Simulation summary

According to PBEsol on HSE06 geometries, Pt on Si's site in α-quartz SiO2 (P3221) (charge +1, spin 1/2, about C2 symmetry) (remark: the ground state is unsure) has a total spin-up minus spin-down population of the O atoms of 0.59 electrons, a total spin-up minus spin-down population of the Pt atoms of 0.41 electrons and a total spin-up minus spin-down population of the Si atoms of 0.01 electrons.
According to LAK + Landauer transport, RuAl (CsCl structure) Σ3 (112)[1-10] STGB containing Si substituted for Al (4.59 solute atoms per nm²) (remark: the same calculation in r2SCAN missed its lab check on pure metals' clean boundaries; the solute hardly binds there; the solute's site lies off the boundary plane; may not be converged) has a segregation-induced change in GB specific resistance of 0.065 fΩ m², an AR of 0.761 fΩ m², an average electron reflection coefficient of 50.9 % and a Landauer conductance per unit area of 0.6690 ×10¹⁵ S/m².
According to r2SCAN on r2SCAN+rVV10 geometries, an O atom (in C12H27HfO3; bonded to C and Hf; accepting an H bond from O; O-C 1.42 Å, O-Hf 2.00 Å; one of 2 alike) of the adsorbed product of the step O-H* + Hf(OtBu)4 → O-Hf(OtBu)3* + tBuOH on hydroxylated α-Al2O3(0001) surface with 15.3 bridging OH groups per nm² (coverage 0.73 per nm²) (remark: the product may have lower forms) has a ground-state Bader charge of O of -1.24 e, a final-state Bader charge of O, including the core-hole charge of -0.72 e, an extra electrons in the adsorbate's Bader volumes with the core hole relative to the ground state (overestimate of charge transfer) of 0.15 and a range of initial-state O 1s core-level shifts among like atoms (max − min) of 0.13 eV.
According to harmonic transition-state theory on RPBE//rev-vdW-DF2, the reaction (Cp)* → cyclo[CCHCHCHCH]* + H* on Ni-terminated δ-Ni2Si(100) (axes b < a < c) has a log10 of the forward rate coefficient in s⁻¹ at 200 °C of 2.1, a log10 of the forward rate coefficient in s⁻¹ at 300 °C of 3.9, a log10 of the forward rate coefficient in s⁻¹ at 400 °C of 5.2 and a log₁₀(k_−1/s⁻¹), reverse step, per site with θ = 1 for each reacting adsorbate, T = 300 °C of 9.2.